Computed values

HSE06 gives AlBe3N3 (P63/mmc, #194) a calculated electronic band gap of 5.5 eV.
r2SCAN+rVV10, averaged at 300 K predicts that TlGa2B3O9 (C2/c, #15) has an avg. m_h* of 3.47 mₑ.
r²SCAN predicts that the (015) facet of Cu4Ac3Si4 (Immm, #71) has a surface energy per unit area of 1.1 J m-2.
r2SCAN+rVV10 gives RuTh13SrS13 (Cmcm, #63) a surface energy γ of the lowest-energy face in its most stable termination of 0.57 J m-2 and a Φ (lowest-energy face, lowest-energy termination) of 1.50 eV.
r²SCAN predicts that ordered WTe0.5Se1.5 (R3m, #160) has a V/N of 23 Å³/atom.
r²SCAN gives CsPd14AgBS2 (P3) a net spin moment of 0.0 μ_B/atom.
r2SCAN+rVV10 predicts that Be3HgTe4 (P-43m, #215) has a modulus of elasticity in shear of 29 GPa and a modulus of elasticity of 74 GPa.
r²SCAN predicts that In2Tl2PtPd3Ba2 (P-4m2, #115) has a net spin moment of 0.0 μ_B/atom.
r²SCAN gives full-Heusler Pd2MgSb a modulus of elasticity in shear of 31 GPa and a modulus of elasticity of 85 GPa.
r2SCAN, against HSE06's band edges gives O on F's site in Li3Ba5Ag2Te5F5 (P2/c) a depth of the donor charge transition level from the CBM of 3.11 eV, a depth of the defect's deepest level from the nearer band edge of 0.10 eV and an E_A − E_V of the dopant of 0.10 eV.
HSE06 gives β-Al2TiO5 (Cmcm) a calculated electronic band gap of 4.8 eV.
HSE06 gives HfNa8O6 (R-3, #148) a calculated electronic band gap of 4.2 eV.
HSE06 predicts that AlZn8Mg7OF31 (Cm, #8) has a calculated E_g (direct) of 4.95 eV.
r2SCAN+U predicts that Th2Al6La3CaO18 (P321, #150) has a density of 7.06 g/cm^3, an E_hull (compound itself excluded from the hull) of 76 meV per atom and a N(E_F) of 0.16 per eV per atom.
r²SCAN gives the (100) facet of Ga2Ag4Mg5 (Pbam, #55) a work function Φ of 4.1 eV.
HSE06+D3 gives Mo2O9S (P-1, #2) a calculated E_g (direct) of 2.66 eV, a calculated electronic band gap E_g with SOC included of 2.64 eV, a density of 4.01 g/cm^3 and an E_hull (compound itself excluded from the hull) of 61 meV per atom.
r2SCAN+rVV10 predicts that NbCa4Li10NaSi4S20 (C2, #5) has a net spin moment of 0.0 μ_B/atom.
r²SCAN gives Sn2AlSc5Na2O2 (I4/mmm, #139) a B_0 of 55 GPa.
HSE06 gives Zn11Cs8GeS16 (P1, #1) a calculated electronic band gap of 2.8 eV.
r²SCAN gives the (113) facet of Al7Ti3 (P-4m2, #115) a surface energy per unit area of 1.7 J m-2.
r2SCAN+rVV10 gives hexagonal antiperovskite Ba3SbN (P63/mmc) a V/N of 33 Å³/atom.
r2SCAN+U+rVV10 predicts that AlMn3I7 (R-3, #148) has a B_0 of 14 GPa.
r²SCAN gives La3AsTe3 (P213) a V/N of 31 Å³/atom.
r²SCAN gives GaHf3C2 (R-3m, #166) a B_0 of 170 GPa.
r²SCAN gives Au3K2Te3 (P63/mcm, #193) a heat of formation of -0.5 eV/atom.
r2SCAN+U+rVV10 predicts that CuP2O6 (P2/c, #13) has a B_0 of 46 GPa.
RPBE predicts that the (011) surface of LiPr2Ni2 (Immm) (remark: on (011), next to Li, Ni and Pr) has a ΔE‡(N2* dissociation, RPBE) of 0.67 eV.
r²SCAN predicts that ZrCs2O3 (Cmcm, #63) has a modulus of elasticity in shear of 20 GPa and a modulus of elasticity of 52 GPa.
RPBE gives the (11-21) facet of InIrLa (P-62m, #189) a RPBE adsorption energy of C of 2.68 eV.
r²SCAN gives the (0001) facet of In4Hf8N5 (P-6m2, #187) (remark: on (0001), next to In) an E_a(H2O* dissociation, r2SCAN) of 0.88 eV, a H2O dissociation barrier starting from the gas-phase molecule at the r2SCAN level of 0.56 eV, an E_FS(H2O dissociation, adjacent fragments, r²SCAN) of -0.22 eV and a r2SCAN saddle-point energy for H2O dissociation of 0.56 eV.
r²SCAN gives PtCuRbS3 (P-31m, #162) a modulus of elasticity in shear of 29 GPa and a modulus of elasticity of 75 GPa.
r²SCAN predicts that NaCaSbO4 (Pbcn) has a density of 4.33 g/cm^3, an E_hull (compound itself excluded from the hull) of 23 meV per atom and a cohesive energy of 4.66 eV/atom.